Q: What does r2SCAN+rVV10 give for the reaction [C4H9S]* + LaCp3 → C5H5* + [C4H9S]La(C5H5)2* (LaCp3 = tris(cyclopentadienyl)lanthanum) at a full inhibitor layer of butanethiol (bound by BuSH + OH* → C4H9S* + H2O; 3.3 per nm²) on a-HfO2 slab with 6.7 surface OH per nm² (1.19 nm² supercell) (remark: an unconfirmed saddle; one patch of a glass that a learned potential made)?
A: The r‡(La–S) for the reacting atoms is 2.97 Å, the r‡(C–Hf) for the reacting atoms is 3.23 Å, the smallest of 5 reacting La–C interatomic distances at the saddle point is 2.83 Å, the d(La–C)_TS, longest of 5 reacting pairs is 2.93 Å and the r‡(S–Hf) for the reacting atoms is 3.96 Å.